DFT results

Q: What does transition-state theory on r²SCAN+rVV10 give for the reaction [C4H9S]* + SiH3(NiPr2) → NiPr2* + [C4H9S]SiH3 (SiH3(NiPr2) = (diisopropylamino)silane) at a full inhibitor layer of butanethiol (bound by BuSH → C4H9S* + ½ H2; 6.1 per nm²), less one molecule per cell, on bare W(110) (1.48 nm² cell, gas at 10 Pa) (remark: not checked against measurements; from a constrained structure, not a true saddle; the final products' energy is unknown; the reference layer relaxed to a lower form; with estimated vibrations)?
A: The log10 of the net rate per site in s⁻¹, ignoring competing reactions (150 °C) is -30.6, the log10 of the net rate per site in s⁻¹, ignoring competing reactions (250 °C) is -25.1 and the log10 of the net rate per site in s⁻¹, ignoring competing reactions (350 °C) is -21.3.

Task: estimate the transition-state theory on ωB97M-V//r²SCAN+rVV10 result for the reaction C3H9OSi* + H* → C3H10OSi at a full inhibitor layer of (dimethylamino)trimethylsilane (bound by SiMe3(NMe2) + H* → SiC3H9* + C2H7N; 3.1 per nm²) on HfO2(-111) (monoclinic, hydroxylated, terminal OH 2.3/nm², bridging OH 2.3/nm²) (1.31 nm² of surface per supercell) (remark: r2SCAN+rVV10 missed its lab check on layers' densities and losses; a lower path may exist; the loss may only thin the layer).
Answer: log10 of the net rate per site in s⁻¹, ignoring competing reactions (150 °C) -4.6, log10 of the net rate per site in s⁻¹, ignoring competing reactions (250 °C) -0.1, log10 of the net rate per site in s⁻¹, ignoring competing reactions (350 °C) 3.0 and log10 of the net rate per site in s⁻¹, ignoring competing reactions (450 °C) 5.2